First-principles data

a-SiO2 with an areal fluorine density of 4.1×10¹⁴ cm⁻², etch step (*O)SiF3 + H(g) → *O• + SiHF3(g) (H• breaking the last Si-O back bond, from the Si side; once the site has reacted with 2 HF), at a site where one Si atom starts bonded to F at 1.56, F at 1.57, F at 1.57, O at 1.60 Å, 1.45 nm² cell by r2SCAN+rVV10 (remark: this method missed its lab check on barriers; one patch of a glass that a learned potential made; one site of one small amorphous model; other bonds change too; semilocal DFT tends to lower or remove radicals' barriers; the surface is metastable, as it has a lower form) => activation barrier (from the adsorbed state) 1.94 eV, transition-state energy (relative to the separated reactants) 1.85 eV, reverse barrier (from an intermediate) 1.46 eV, overall barrier (largest rise from any state to a later one, desorption included) 2.31 eV